Computed values

Within r²SCAN+rVV10, polar orthorhombic (Pca21) Hf0.5Zr0.5O2 with S on 3.12% of the anion sites (stress-free, one SQS (Hf16Zr16O62S2), homogeneous switching, polar layers become spacers and spacers become polar) is found to have a volume per cation at the transition state of 35.32 Å^3 and a calculated bandgap energy (at the transition state) of 2.99 eV.
Within r²SCAN+rVV10, boron-doped wurtzite AlN (4.17% of cation sites) ((0001) film, εxx = εyy = +3%, single SQS cell (Al46B2N48)) is found to have a V per cation of 21.17 Å^3, a c/a ratio of 1.527, a mean wurtzite u value of 0.3896 and an average in-plane stress (positive = tensile, negative = compressive) of 13.0 GPa.
gadolinium-doped wurtzite Ga0.75Sc0.25N (4.17% of cation sites) (fully relaxed, one Ga34Sc12Gd2N48 SQS, uniform switching through the layered hexagonal (P6_3/mmc) structure) was studied in r²SCAN+rVV10 (remark: 4f levels left out), where its volume per cation at the transition state equals 23.64 Å^3, its axial ratio c/a at the transition state equals 1.336 and its calculated bandgap energy (at the transition state) equals 1.83 eV.
lanthanum-doped wurtzite Al0.83Sc0.17N (16.7% of cation sites) (fully relaxed, one Al32Sc8La8N48 SQS, uniform switching through the layered hexagonal (P6_3/mmc) structure) was studied in r²SCAN+rVV10, where its volume per cation at the transition state equals 24.32 Å^3, its axial ratio c/a at the transition state equals 1.290 and its calculated bandgap energy (at the transition state) equals 1.72 eV.
Pca2₁ HfO2 with 12.5% Te on the cation sites (σ = 0, Hf28Te4O64 SQS (one configuration), homogeneous P reversal through Pbcm, O anions traversing the metal planes) was studied in r²SCAN+rVV10, where its volume per cation at the transition state equals 33.52 Å^3 and its calculated bandgap energy (at the transition state) equals 3.67 eV.
Al-doped, O-deficient Pca2_1 ZrO2 with Al on 6.25% of cation sites and O vacancies on 1.56% (charge-compensating) plus 3.12% (uncompensated) of the O sites (fully relaxed, single Zr30Al2O61 SQS) was studied in r²SCAN+rVV10, where its V per cation equals 33.30 Å^3 and its mean anion polar displacement (fluorite reference) equals 0.254 Å.
Within r²SCAN+rVV10, the polar Pca2₁ phase of Hf0.5Zr0.5O2 with 12.5 cat.% Al and 12.5 cat.% Ta (σ = 0, Hf12Zr12Al4Ta4O64 SQS (one configuration), homogeneous P reversal through Pbcm, O anions traversing the metal planes) is found to have a volume per cation at the transition state of 31.68 Å^3 and a calculated bandgap energy (at the transition state) of 3.80 eV.
Within r²SCAN+rVV10, lutetium-doped wurtzite Ga0.75Sc0.25N (4.17% of cation sites) (fully relaxed, single Ga34Sc12Lu2N48 SQS) is found to have a V per cation of 24.38 Å^3, a c/a ratio of 1.580 and a mean wurtzite u value of 0.3852.